DFT results

Task: estimate the HSE06 on r2SCAN geometries result for a Ga atom (bonded to 5 O at 1.84 to 2.03 Å) in amorphous oxide of Ga and Zn in the atomic ratio 5:1 (melt-quench model no. 5, without defects) (remark: such values missed their lab check; a learned potential made the glass; the sign means little, as η is near 1).
Answer: ⁷¹Ga NMR quadrupolar coupling parameter C_Q -14.5 MHz

Task: estimate the r²SCAN result for a Ga atom (bonded to 4 O; 3.46 Å from the defect) at an O vacancy holding one H (charge +1; as H on metal; the missing O was bonded to 1 Ga and 3 Zn; nearest metals Zn at 1.7 Å, Zn at 2.0 Å, Ga at 2.1 Å, Zn at 2.9 Å and Ga at 3.4 Å) in amorphous oxide of Ga and Zn in the atomic ratio 1:1 (remark: such values missed their lab check; a learned potential made the glass; the sign means little, as η is near 1).
Answer: ⁷¹Ga NMR quadrupolar coupling parameter C_Q -8.4 MHz and electric field gradient asymmetry parameter 0.96

Task: estimate the r²SCAN result for a Ga atom (bonded to 5 O at 1.86 to 2.02 Å) in amorphous In-Ga-Zn oxide (In:Ga:Zn = 2:3:1) (defect-free, quenched sample 4) (remark: such values missed their lab check; a learned potential made the glass).
Answer: ⁷¹Ga NMR quadrupolar coupling parameter C_Q 8.8 MHz and electric field gradient asymmetry parameter 0.44

Q: What does LAK on r2SCAN geometries give for a Ga atom (bonded to 4 O; to 5 O without the defect; 2.50 Å from the defect) at an O vacancy with one H 2.3 Å away (charge -1; as H on metal; the missing O was bonded to 2 Ga and 1 Zn; the metals nearest to the vacant site are Zn at 1.2 Å, Ga at 1.7 Å, Ga at 2.5 Å, Ga at 3.0 Å and Ga at 3.1 Å) in amorphous Ga-Zn oxide (Ga:Zn = 2:1) (remark: such values missed their lab check; a learned potential made the glass; metals trap two of the electrons)?
A: The ⁷¹Ga NMR quadrupolar coupling parameter C_Q is 8.8 MHz.